Task: estimate the transition-state theory on rev-vdW-DF2//r²SCAN+rVV10 result for HfCl4 adsorbed on a full inhibitor layer of benzotriazole (bound by benzotriazole → C6H5N3*; 2.0 per nm²), less one molecule per cell, on bare W(110) (1.48 nm² cell, gas at 10 Pa) (remark: not checked against measurements; with estimated vibrations).
Answer: log₁₀ of the equilibrium fractional surface coverage of the undissociated molecule at 250 °C, reactions excluded 0.0

Task: estimate the transition-state theory on HSE06-D3(BJ)//r²SCAN+rVV10 result for thiophene adsorbed on amorphous SiO2 with 4.1 OH per 100 Å² of surface (1.45 nm² cell, gas at 10 Pa) (remark: not checked against measurements; one patch of a glass that a learned potential made; the reference surface relaxed to a lower form; the slab has a lower form).
Answer: log₁₀ of the equilibrium fractional surface coverage of the undissociated molecule at 250 °C, reactions excluded -4.8

Task: estimate the transition-state theory on r²SCAN+rVV10 result for Mo(CO)6 adsorbed on a full inhibitor layer of aniline (bound by aniline → C6H6N* + ½ H2; 2.6 per nm²), less one molecule per cell, on clean (110) surface of molybdenum (1.54 nm² cell, gas at 10 Pa) (remark: not checked against measurements; with estimated vibrations).
Answer: log₁₀ of the equilibrium fractional surface coverage of the undissociated molecule at 250 °C, reactions excluded -9.1